Computed values

Within r2SCAN, Ti on Mg's site next to interstitial H in MgO in Fm-3m (in its lowest form at each charge) (remark: the supercell may bias an open shell's anisotropy; not checked against measurements) is found to have a slope of the formation energy with tensile biaxial strain in the (001) plane (charge -1, Fermi level at the valence band top) of -182 meV/%, a slope of the formation energy with tensile strain under uniaxial stress along [110] (charge -1, Fermi level at the valence band top, minimum over orientations) of -94 meV/% and a slope of the formation energy with tensile strain under uniaxial stress along [110] (charge -1, Fermi level at the valence band top, maximum over orientations) of -79 meV/%.
An O atom (in C6H5CoO; bonded to C, and to Ti of the surface) of the adsorbed product of the step CoCp(CO)2 → Co(C5H5)(CO)* + CO* on clean (100) surface of TiN (coverage 0.86 per nm²) was studied in r2SCAN on r2SCAN+rVV10 geometries (remark: the product may have lower forms), where its Bader charge of O (ground state) equals -1.27 e, its Bader charge of O (with the core hole, counting its charge) equals -0.79 e and its adsorbate's gain of Bader electrons with the core hole (which overstates the charge transfer) equals 0.67.
Within r2SCAN on r2SCAN+rVV10 geometries, a C atom (in C2H5; bonded to 2 H and C, and to Si of the surface) of reacted ZnEt2 (split into C2H5Zn (on Ge) and C2H5 (on Si)) on (100)-oriented Si0.5Ge0.5 with a bare surface (tilted dimers, p(2×2) superstructure) (coverage 0.82 per nm²) (remark: one random arrangement of the alloy; other products may be lower) is found to have a Bader charge of C (ground state) of -0.65 e, a Bader charge of C (with the core hole, counting its charge) of -1.35 e and an adsorbate's gain of Bader electrons with the core hole (which overstates the charge transfer) of 0.24.
an O vacancy with added H near the interface of amorphous Al2O3 on monolayer WSe2 (1.7 Å into the amorphous Al2O3 from interface 1) was studied in HISS (remark: one site in one model; one charge is only metastable; the passivant doesn't stay bonded at the defect; a nearby site is lower; a lower state of another sort isn't counted; includes a wider rearrangement of the stack; an unsure charge correction; its depth differs with its charge; the same calculation in HSE06 missed its lab check), where its transition level above valence band of monolayer WSe2 (+3/+1) equals -0.61 eV.
Within transition-state theory on rev-vdW-DF2//r2SCAN+rVV10, the reaction O-SiH2Me* + NH3 → O-SiHMe(NH2)* + H2 (co-reactant's ligand exchange; following O-H* + SiH3Me → O-SiH2Me* + H2; the grafted Si is bonded to one O of the surface) on OH-terminated α-cristobalite SiO2(101) with 4.9 OH nm⁻² as single silanols (1.63 nm² cell) (remark: r2SCAN+rVV10 missed its lab check on barriers; a higher saddle may lie on the way) is found to have a log10 of the rate of crossing the barrier in s⁻¹ (from the gas at 1 Torr, per free site, 100 °C) of -6.8, a log10 of the rate of crossing the barrier in s⁻¹ (from the gas at 1 Torr, per free site, 200 °C) of -5.3, a log10 of the rate of crossing the barrier in s⁻¹ (from the gas at 1 Torr, per free site, 300 °C) of -4.3, a log10 of the rate of crossing the barrier in s⁻¹ (from the gas at 1 Torr, per free site, 400 °C) of -3.6, a log10 of the rate constant of crossing the barrier in s⁻¹ (from the adsorbed state, 100 °C) of -5.8 and a log10 of the rate constant of crossing the barrier in s⁻¹ (from the adsorbed state, 200 °C) of -2.4.
Within HSE06 on r2SCAN geometries, a Zn atom (bonded to 4 O; 3.92 Å from the defect) at an O vacancy holding two H (charge 0; as two H on metals; the missing O was bonded to 2 In, 1 Ga and 1 Zn; nearest metals Zn at 2.1 Å, Ga at 2.1 Å, In at 2.2 Å, In at 2.3 Å and In at 3.4 Å) in a-InGaZnO (In:Ga:Zn = 5:1:3) (remark: such values missed their lab check; a learned potential made the glass) is found to have a quadrupole coupling C_Q of ⁶⁷Zn of 18.8 MHz.
Si on Hf's site next to Ti on Hf's site in monoclinic HfO2 in P21/c (charge 0) was studied in r2SCAN, where its Bader charge of Hf (one atom 4.2 Å from the defect's centre) equals 2.65 e, its Bader charge of O (one atom 4.3 Å from the defect's centre) equals -1.32 e and its Bader charge of Hf (one atom 5.1 Å from the defect's centre) equals 2.65 e.
Within ωB97M-V//ωB97X-D3(BJ), the gas-phase ligand-exchange reaction WCl5 + Ga(CH3)3 → W(CH3)Cl4 + Ga(CH3)2Cl (remark: not checked against measurements; strong spin-orbit coupling is left out) is found to have a reaction enthalpy at 298 K of -62.1 kJ/mol, a Gibbs energy of reaction at 100 °C and 1 bar of -65.7 kJ/mol, a Gibbs energy of reaction at 200 °C and 1 bar of -67.3 kJ/mol, a Gibbs energy of reaction at 300 °C and 1 bar of -69.0 kJ/mol and a Gibbs energy of reaction at 400 °C and 1 bar of -70.7 kJ/mol.